Within AFQMC, tetragonal CaAl2S4 (calcium thioaluminate) in I422 is found to have a cohesive energy of 4.657 eV/atom.

Within DFT-LDA, cubic VLi3Te4 in P-43m is found to have an electron band mass of 1.48 mₑ.

trigonal Ga3In3S3TeSe2 in P31m was studied in DFT-LDA, where its formation energy per atom equals -0.50 eV/atom.

Within DFT (PBEsol), wurtzite-derived Zn2PN3 (-1% uniaxial strain along [100]) (remark: without LO-TO splitting) is found to have a highest optical phonon frequency at Γ of 979 1/cm.

Within HSE06 hybrid DFT, monoclinic Ga4CdZnO8 in C2/m is found to have a calculated minimum vertical band gap of 2.725 eV.

Within SevenNet-0 (machine-learned potential), tetragonal AlKO3 in P4mm (remark: doubtful: the cell is unstable against strain in DFT) is found to have a C44 of 14.80 GPa, a Poisson's ratio (Hill) of 0.385, an isotropic aggregate VP of 5.382 km/s, a transverse wave speed cT in a polycrystalline solid of 2.324 km/s and an elastic Debye temperature θD of 319.4 K.

hexagonal NiYAs in P6_3mc (on the lattice of YPdAs) was studied in r2SCAN meta-GGA, where its electronic DOS in a window of about ±0.2 eV centered on the Fermi energy equals 0.308 states/eV per atom.

Within DFT (PBEsol), trigonal Al2LuSi2 in P-3m1 (+1.6% biaxial strain in the (0001) plane, other dimensions held) (remark: without LO-TO splitting) is found to have a highest optical phonon frequency at Γ of 363 1/cm.

Within DFT (PBEsol), CuNb2O6 in P-1 (remark: not the ground state) is found to have an elastic Debye temperature θD of 447.9 K.

Within HSE06 hybrid DFT, monoclinic GaSb3Se3Te3 in Pm (on the lattice of InSb3Se3Te3) is found to have a calculated energy band gap of 0.64 eV.

Within GW (G0W0@r2SCAN), monoclinic MgCa5SSe5 in Cm is found to have a calculated minimum vertical band gap of 4.501 eV.

Within DFT-LDA, monoclinic SnPb2MgSe4 in C2/m (at 3 GPa) is found to have an atomic volume of 24.0 Å³ per atom.

monoclinic Ac2Cs2SeS3 in Pm (+1.6% uniaxial strain along [100]) was studied in r2SCAN+D4, where its mean electronic dielectric constant ε∞ equals 4.189 and its long-wavelength index of refraction (isotropic average) equals 2.047.

Within PBEsol+D3, Ba2La2Cu2S4TeSe in Amm2 is found to have an atomic volume of 26.3 Å³ per atom.

Within HSE06 hybrid DFT, triclinic Al2HgSeTe3 in P1 (remark: without LO-TO splitting) is found to have a highest optical phonon frequency at Γ of 352 1/cm.

cubic Al3CdN in Pm-3m was studied in DFT (PBEsol) (remark: doubtful), where its electronic DOS in a window of about ±0.2 eV centered on the Fermi energy equals 0.596 states/eV per atom.

2H-tungsten disulfide (+4.5% shear strain between [0001] and [1-100]) was studied in r2SCAN+D3(BJ), where its lowest Γ-point phonon frequency excluding acoustic modes (imaginary reported as negative) equals 21.02 1/cm.

Within AM05, cubic Be4Te3O in P-43m is found to have an isotropic aggregate VP of 5.160 km/s, a transverse wave speed cT in a polycrystalline solid of 3.005 km/s and an elastic Debye temperature θD of 383.1 K.

rhombohedral SnS2 (tin disulfide) in R-3m (+1.5% uniaxial strain along [1-100]) was studied in rVV10, where its lowest Γ-point phonon frequency excluding acoustic modes (imaginary reported as negative) equals 24.92 1/cm.

Within PET-OMat-S (machine-learned potential), monoclinic Mg3BeSeTe3 in Cm is found to have a formation energy per atom of -0.79 eV/atom.

Within r2SCAN meta-GGA, trigonal Pb2Ag2LaSr in P-3m1 is found to have an electronic DOS in a window of about ±0.2 eV centered on the Fermi energy of 0.474 states/eV per atom.

Within MACE-MPA-0 (machine-learned potential), orthorhombic Sc4As3S in Cmmm is found to have a bulk modulus of 83 GPa.

Within r2SCAN meta-GGA, monoclinic BiY2SbS6 in Pm is found to have a calculated energy band gap of 1.06 eV.

Within PET-OMat-S+D3(BJ) (machine-learned potential), tetragonal HgCdBe2S4 in I-4 is found to have a C44 of 45.07 GPa, a Poisson's ratio (Hill) of 0.308, an isotropic aggregate VP of 4.872 km/s, a transverse wave speed cT in a polycrystalline solid of 2.565 km/s and an elastic Debye temperature θD of 321.6 K.